Calculated properties

Crystal  System  Method  Remark  Result
Si(100)-(2×1), with one OH and one H on each dimer, and every OH on the same side of the row  surface O atom (bonded to Si, and to Ga of the adsorbate; level with the adsorbate-free surface's top heavy atom) beside the adsorbed product of the step O-H* + GaMe3 → O-GaMe2* + CH4, coverage 0.85 per nm²  r2SCAN+rVV10  the surface is metastable, as it has a lower form; the product may have lower forms  interatomic distance between bonded O and Si atoms 1.61 Å; O(surface)-Ga(adsorbate) bond distance 1.86 Å
bare α-quartz SiO2(0001), closed by siloxane bridges  surface O atom (bonded to 2 Si, and to Hf of the adsorbate; level with the adsorbate-free surface's top heavy atom; one of 2 alike) beside the adsorbed product of the step HfCl4 → HfCl3* + Cl*, adsorption density 0.70 nm⁻²  r2SCAN+rVV10  the product may have lower forms  interatomic distance between bonded O and Si atoms 1.63 Å; O(surface)-Hf(adsorbate) bond distance 2.64 Å
gallium arsenide  Si–O defect pair (Si_Ga–O_As), Cs geometry, charge q = 0  HSE06 at r2SCAN's lattice  -  bond length r(O–Si) at the defect centre (64-site cell, one-point Brillouin-zone sampling) 1.618 Å